Simulation summary

bare InAs(110), reaction SiMe3(NMe2) → SiMe3* + NMe2* (dissociative adsorption), 1.57 nm² cell by r2SCAN+rVV10 => d(Si–As) at the TS (bond formed) 2.62 Å, d(N–In) at the TS (bond formed) 2.26 Å, transition-state interatomic distance of the Si–N bond broken in the reaction 2.17 Å, minimum possible magnitude of the imaginary frequency at the saddle point 76 cm-1
otherwise H-terminated Si(001)-(2×1), reaction Si2H6(g) → SiH3* + SiH3* (dissociative adsorption; SiH3 goes to the As atom and SiH3 to the Si atom) at the two atoms of one dimer (bare Si and bare As), 2.36 nm² supercell by r2SCAN+rVV10 => d(Si–As) at the TS (bond formed) 3.60 Å, d(Si–Si) at the TS (bond formed) 2.38 Å, transition-state interatomic distance of the Si–Si bond broken in the reaction 2.64 Å, minimum possible magnitude of the imaginary frequency at the saddle point 68 cm-1